compound  space group  case  method  result  measured
PtNi3Ge2Si2  Pm  +3.6% biaxial strain in the (100) plane  DFT (LDA)  density of electronic states g(E) within roughly 0.2 eV on either side of the Fermi level 0.376 states/eV per atom  -
ZrSiC2  Cm  -  DFT (PBE)  minimum first-shell distance around Si 1.802 Å; largest Si–ligand distance in the first coordination shell 2.027 Å  -
AlB7N8  P-6m2  under 6 GPa  PBE+D3(BJ)  electron effective mass m* 0.46 mₑ  -
bcc Fe  -  uniaxial ε_[001] = -3.6%, ε⊥ = 0  DFT (PBE)  density of electronic states g(E) within roughly 0.2 eV on either side of the Fermi level 0.920 states/eV per atom; average band velocity magnitude at EF 4.355 10⁵ m/s; spin polarisation near the Fermi level 40.52 %; largest atomic spin magnetic moment 2.062 μB  unstrained Fe (Im-3m): ordered moment 2.2 μB (for Fe, polarized neutron diffraction)